DFT results

NbMgC2O5 (C2/m, #12) | r2SCAN+rVV10 | total magnetic moment per atom: 0.0 μB per atom
kalicinite (KHCO3) | r2SCAN+rVV10 | total magnetic moment per atom: 0.0 μB per atom
PbRb2Br6 (I4/m, #87) | r2SCAN meta-GGA | total magnetic moment per atom: 0.0 μB per atom
KInS2 (R-3m) | r2SCAN meta-GGA | total magnetic moment per atom: 0.0 μB per atom
SiCN (Pbcn, #60) | r2SCAN+rVV10 | total magnetic moment per atom: 0.0 μB per atom
Ga2InAsTe3 (Cm, #8) | r2SCAN meta-GGA | total magnetic moment per atom: 0.0 μB per atom
Cs3GeI3Br2 (Amm2) | r2SCAN meta-GGA | total magnetic moment per atom: 0.0 μB per atom
CaNaP (F-43m, #216) | r2SCAN meta-GGA | total magnetic moment per atom: 0.0 μB per atom